DFT results

Compound	Symmetry	Case	Method	Remark	me* [m0]
ZnSnO2	Pmmn	-	PBEsol	-	0.13
CTe2	P42/mnm, #136	-	HSE06	-	0.57
SnTiO3	I4/m	-	r2SCAN	-	1.08
Ba3MgTa2S9	P-3m1	-	mBJ	-	0.37
Cd4SeSTe2	Aem2, #39	-	HSE06	-	0.11
YBrClI	P-1	-	PBEsol	-	1.32
C7H7NO2S4	P21/c, #14	under 3 GPa	MGGAC	doubtful	2.95
Ag2CdSiS2Se2	C2	+1.6% biaxial strain in the (001) plane	mBJ	-	0.24